DFT results

At the PBE+D3(BJ) level, S_{Te} (site 2 of 4) in ordered In0.25Ga0.75Te in P3m1 (substituted fraction x = 1/16) shows a lattice constant a of 4.113 Å, a unit-cell parameter c of 16.70 Å, a ⟨d_NN⟩ (dopant site, 3-fold coordination) of 2.554 Å and a volumetric strain based on volume per atom of -1.565 %.

According to DFT-PBEsol, YScAlN3(11-20) in P3m1 (t_film = 8.0 Å) has a mean nearest-neighbour (NN) spacing of 2.061 Å, a distance between the top and bottom atomic planes of the slab of 6.869 Å and a minimum distance between any two atoms of 1.869 Å.

At the DFT (LDA) level, Ta(110) in Im-3m (t_film = 11.6 Å) (remark: doubtful: it includes the strain energy of another functional's geometry) shows a surface formation energy of 2.7 J/m^2. In experiments on Ta (Im-3m), the mean surface energy is 2.5 J/m² (at the melting point).

According to DFT-PBE, PdPtS2(100) in P2/m (t_film = 9.2 Å) has a mean nearest-neighbour (NN) spacing of 2.300 Å, a distance between the top and bottom atomic planes of the slab of 7.502 Å and a minimum distance between any two atoms of 2.267 Å.

According to HSE03, an atomically thin sheet of Bi2Te3 in R-3m (1L) has a computed minimum direct energy gap of 1.657 eV. Experimentally, bulk Bi2Te3 (R-3m) has a smallest direct gap of 0.18 eV.

According to DFT (LDA), W2Co2BAs in Pmn21 has an electronic density of states near the Fermi level (within about 0.4 eV) of 0.668 states/eV per atom.

At the DFT (LDA) level, a (0001) film of SiO2 (about 7 Å thick) shows an ionisation energy of 8.7 eV.

According to DFT-PBE, a (110) thin film of GaCo (approximately 12 Å thick, with Al on the outermost Ga sites) has a work function Φ of 4.9 eV.